{"compound": "PrH2Br", "space_group": "R-3m, no. 166", "method": "hybrid DFT (HSE06)", "remark": "4f levels left out", "calculated least direct gap [eV]": 2.74}
{"compound": "Zn2MnBr8", "space_group": "C2/m", "method": "hybrid DFT (HSE06)", "calculated least direct gap [eV]": 0.71}